* Nb (space group Im-3m), Bi on Nb's site at the 1/2⟨111⟩ edge dislocation, Burgers vector 1/2⟨111⟩, line along ⟨112⟩, glide plane (110), one defect per 8.0 Å of line: DFT-PBEsol distance from Bi to its nearest atom (at the core) 2.88 Å, Löwdin charge of Bi (at the core) -0.13 e, distance of its best site from the core's centre 1.9 Å, excess Voronoi volume of its best site in the clean core 12.2 %
* GaAs (space group F-43m), Bi on As's site at the As core of the 30° Shockley partial, Burgers vector 1/6⟨112⟩, line along ⟨110⟩, glide plane (111), core structure: glide set, with its core atoms paired along the line, one defect per 16.0 Å of line: DFT-r2SCAN distance from Bi to its nearest atom (at the core, charge 0) 2.63 Å, Löwdin charge of Bi (at the core, charge 0) 0.33 e, distance of its best site from the core's centre (charge 0) 1.0 Å, excess Voronoi volume of its best site in the clean core (charge 0) 4.6 %
* Mo (space group Im-3m), Bi replacing Mo at a ⟨100⟩ dislocation of edge character, slip vector ⟨100⟩ on (011), line sense along ⟨011⟩, one defect per 8.9 Å of dislocation length: DFT-PBEsol distance from Bi to its nearest atom (at the core) 2.69 Å, Löwdin charge of Bi (at the core) -0.12 e, distance of its best site from the core's centre 1.4 Å, excess Voronoi volume of its best site in the clean core 23.7 %